the oxygen vacancy with an added hydrogen atom near the interface of monoclinic HfO₂(001) deposited on amorphous SiO₂ (z = 0.8 Å into m-HfO₂, with z = 0 at interface 2) was studied in HSE06 hybrid DFT (remark: one site in one model), where its spin-only total magnetic moment of the supercell, charge state -1 equals 0.00 μB, its distance from the H atom to its nearest bonded neighbor, Hf, in the -1 charge state equals 1.913 Å and its atomic charge of H in the intrinsic atomic orbital basis, charge state -1 equals -0.29 e.

an O vacancy with 2 N in place of 2 O beside it near the interface of amorphous SiO2 on amorphous InGaZnO4 (3.3 Å into the amorphous InGaZnO4 from interface 1) was studied in HSE06 hybrid DFT (remark: one site in one model), where its spin-only total magnetic moment of the supercell, charge state +1 equals 1 μB and its largest Hirshfeld-projected spin on any one atom, an N atom, charge state +1 equals 0.73 μB.

Within HSE06 hybrid DFT, O_i near the a-La₂O₃/a-SiO₂ interface (distance to interface 1 = 3.3 Å, in a-La₂O₃, local coordination 3 La + 1 O at q = 0, 4 La at q = -2) (remark: one site in one model; the defect moves or rebonds away from this site) is found to have a spin-only total magnetic moment of the supercell, charge state -2 of 0.00 μB, a distance from the O atom to its nearest bonded neighbor, La, in the -2 charge state of 2.337 Å and an atomic charge of O in the intrinsic atomic orbital basis, charge state -2 of -0.79 e.